Computed values

ScAuGa in P63/mmc, no. 194 was studied in r²SCAN, where its volume equals 18.2 Å³/atom.
Within r²SCAN, Nb2Rh2InSb in I-42d (remark: doubtful) is found to have an electron effective mass of 0.25 m_e.
Within HLE17, the (001) surface plane of platinum(IV) sulfide in Fd-3m, no. 227 (10.0 Å film) is found to have a calculated band gap of 0.51 eV. As measured, bulk PtS2 (P-3m1) has a band gap of 0.95 eV (layer-type structure).
Within HSE06, the (110) surface plane of VCo3Ga2 in P4/mmm, no. 123 (7.6 Å film) is found to have a work function of 4.63 eV.
Within optB88-vdW, the (001) surface plane of Ta3Mo4 in I4/mmm, no. 139 (11.2 Å film) is found to have a calculated band gap of 0.00 eV.
Within r²SCAN, Hf2Fe7 in C2/m, no. 12 is found to have a density of states within about 0.4 eV of the Fermi level of 0.584 states/eV per atom, a spin polarisation near the Fermi level of -23.34 % and a largest spin moment on one atom of 2.722 μB.
Pd4Au3Sn2 in C2/m, no. 12 was studied in WC, where its density of states within about 0.2 eV of the Fermi level equals 0.317 states/eV per atom.
Within HSE06, the (11-20) surface of AuIn2SnBi in P3m1 (4.5 Å film) (remark: doubtful) is found to have a density of states within about 0.2 eV of the Fermi level of 0.370 states/eV per atom.
Within LDA, a (100) film of Ti7Nb3 (about 13 Å thick (on the ordered crystal's own axes), with Ta for the outermost Ti) is found to have a calculated band gap of 0.00 eV.
Within PBEsol, the (11-20) surface plane of In3Se in R-3m, no. 166 (9.8 Å film) is found to have a calculated band gap of 0.00 eV.
Within MACE-MPA-0 (machine-learned potential), RhPt4Al5 in P4/m (remark: doubtful: it relaxed to a cell whose proportions differ from the given one's by over 8%) is found to have a volume of 14.3 Å³/atom.
A Si atom occupying a Ge lattice site (SiGe) (site 1 of 2) in Ag4HgGe2S7 in Cc, no. 9 (1 in 4) was studied in r²SCAN+SOC, where its substitution energy equals -1.02 eV.